Simulation summary

At the rev-vdW-DF2 level, the reaction Al(N(CH3)2)3* + Ti(N(CH3)2)2Cl2* → Al(N(CH3)2)3Cl* + Ti(N(CH3)2)2Cl* on Al-terminated γ-TiAl(110) shows a Ti-Cl distance in the transition state (breaking bond) of 3.17 Å, a Al-Cl distance in the transition state (forming bond) of 2.87 Å, a magnitude of the transition state's imaginary frequency (rigid slab) of 138 cm-1, a net Bader charge on the adsorbate in the transition state of -2.34 e and a zero-point correction to the forward barrier of 0.00 eV.
At the rev-vdW-DF2 level, the reaction TiCpCl3* + Al* → TiCpCl2* + AlCl* on Al-terminated Al3Ti(110) (remark: a lower path, on which other bonds change too, may exist) shows a Ti-Cl distance in the transition state (breaking bond) of 2.57 Å, a Cl-Al distance in the transition state (forming bond) of 3.02 Å, a magnitude of the transition state's imaginary frequency (rigid slab) of 37 cm-1, a net Bader charge on the adsorbate in the transition state of -1.29 e and a zero-point correction to the forward barrier of -0.01 eV.
At the rev-vdW-DF2 level, the surface reaction Ti(CH3)Cl(ads) → Ti(CH3)(ads) + Cl(ads) on C49-TiSi2(021) with Si termination (lattice parameters a < c < b) shows a Ti-Cl distance in the transition state (breaking bond) of 3.30 Å, a magnitude of the transition state's imaginary frequency (rigid slab) of 38 cm-1, a net Bader charge on the adsorbate in the transition state of 0.14 e and a zero-point correction to the forward barrier of -0.07 eV.